compound	space group	theory	DOS within ~0.4 eV of E_F [states/eV per atom]
Hf₃Zr₃Pd₂Si₈	Pm	DFT (PBE)	0.404